Computed values

HfZrSn4S12, sheet by PBE -> alloy formation energy referenced to the corresponding HfSn<sub>2</sub>S<sub>6</sub> and ZrSn<sub>2</sub>S<sub>6</sub> sheets 0.091 meV atom⁻¹